Simulation summary

crystal; symmetry; case; lab value; theory; result
tetragonal CaAl2Se4; P4/nbm, No. 125; -; -; DFT-r2SCAN; energy of formation -1.40 eV/atom
orthorhombic Ac2RuZn; Amm2, No. 38; -; -; DFT-PBEsol; energy of formation -0.13 eV/atom
rhombohedral SnSbSe2Cl; R3m, No. 160; -; -; r²SCAN+rVV10; "density 5.18 g/cm³; energy above competing phases 61 meV/atom; cohesive energy 3.14 eV/atom"
orthorhombic LiZn2BO4; Pmc2_1, No. 26; -; -; GW (G0W0@r²SCAN); calculated band gap 5.69 eV
rhombohedral NaLaSe2; R-3m, No. 166; -; -; a calculation of effective masses (r²SCAN on HSE06's structure, without spin-orbit coupling); "mean hole mass 1.42 mₑ; density-of-states mass of the electrons 1.55 mₑ; electron mass in the lightest direction 0.65 mₑ; electron mass in the heaviest direction 0.65 mₑ; electrons' distance to the next band at their edge 1.09 eV; density-of-states mass of the holes 4.42 mₑ"
cubic Fe3Al (triiron aluminide); Fm-3m, No. 225; -; density 6.72 g/cm³; DFT-r2SCAN; "density 6.67 g/cm³; cohesive energy 4.54 eV/atom; states at Fermi level 1.13 per eV per atom"
tetragonal K2MgH4; I4/mmm, No. 139; temperature: 600, bands: hse06, doping: 21; -; r²SCAN's bands fitted to HSE06's (with spin-orbit coupling); band gap of the bands used, in HSE06 with spin-orbit coupling, negative for an overlap 4.50 eV
SrAl2Te4; I422; -; -; r²SCAN+rVV10; "lowest optical vibration at Γ 40 cm⁻¹; highest vibration at Γ, with the longitudinal shift 354 cm⁻¹; mean frequency of the polar vibrations 85 cm⁻¹"